| Formula | Symmetry | Case | Theory | Remark | Result |
|---|---|---|---|---|---|
| rutile GeO2 | P42/mnm | In on Ge's site, with the pure elements as reservoirs | r²SCAN with HSE06 band edges | not checked against measurements | formation energy with Fermi level in mid gap 1.97 eV; most stable charge with Fermi level in mid gap -1 e |
| formation of RhH(SiH3)Cl(CO)2 from RhCl(CO)2 and SiH4 by gas-phase oxidative addition | - | - | r²SCAN-D4//ωB97X-D3(BJ) | the same calculation in ωB97M-V missed its lab check on activation energies; a lower saddle may exist | transition-state enthalpy at 298 K (relative to the separated reactants, singlet path, step 2 of 2) -73.1 kJ/mol |